Calculated properties

compound; symmetry; functional; lattice constant a [Å]; lattice constant c [Å]; density [g/cm³]; mean distance to the nearest neighbour [Å]; shortest distance between two atoms [Å]
tetragonal Al2CuPt3; P4/mmm; r²SCAN; 2.848; 10.36; 13.89; 2.613; 2.572